froodite (Bi2Pd), (001) facet, film 22.4 angstroms in thickness; r2SCAN meta-GGA; N(E) within ~0.2 eV of EF 0.420 states/eV per atom
(100)-oriented C2N5Ti7 surface in No. 12, film 9.4 angstroms in thickness; RPBE; N(E) within ~0.2 eV of EF 0.351 states/eV per atom
OSW in No. 65; PW91; N(E) within ~0.2 eV of EF 0.351 states/eV per atom
TiIrO4 in I-4m2, (100) surface, 5.8 Å film; vdW-DF2; N(E) within ~0.2 eV of EF 0.568 states/eV per atom